Simulation summary

Calculations on an O atom (bonded to 2 In and 2 Ga; 2.45 Å from the defect) at interstitial H (charge -1; as H on metal; nearest metals In at 1.8 Å, In at 2.0 Å, Ga at 2.8 Å, Ga at 2.8 Å and In at 3.2 Å) in a-In-Ga-O (cation ratio In:Ga = 1:5) with HSE06 on r2SCAN geometries (remark: such values missed their lab check; a learned potential made the glass; usually not the lowest form at this charge; includes a lasting rearrangement of the glass) yield a nuclear quadrupole coupling constant C_Q of ¹⁷O of 4.67 MHz. Calculations on an F atom (in a molecule with no bond to the surface; bonded to C; one of 8 alike) of intact adsorbed octafluorocyclobutane on amorphous Al2O3 with a surface OH density of 7.2 nm⁻² (at a coverage of 0.90/nm²) with HSE06 ΔSCF on r2SCAN+rVV10 geometries (remark: not checked against measurements; one small patch, and a learned potential made the glass; the surface is metastable, as it has a lower form; a bond of the surface opens) yield a F 1s binding energy minus that of F bonded to C in gaseous C4F8 of -1.34 eV. With LAK on r2SCAN geometries, we obtain for an In atom (bonded to 6 O; 3.80 Å from the defect) at an O vacancy holding two H (charge +2; as one H on metal and a hydroxyl; the missing O was bonded to 2 In and 1 Ga; nearest metals In at 2.0 Å, In at 2.1 Å, Ga at 2.8 Å, Ga at 3.0 Å and Ga at 3.4 Å) in amorphous In-Ga-Zn oxide (In:Ga:Zn = 3:2:1) (remark: such values missed their lab check, which had only other elements; a learned potential made the glass) a ¹¹⁵In NQCC (C_Q) of -125 MHz. With GGA-PBEsol, we obtain for a random distribution of Zn on the Ir sublattice of Ir (No. 225) (defect-to-lattice-site ratio 5.8:100) a DOS at E_F of 0.89 states/(eV atom).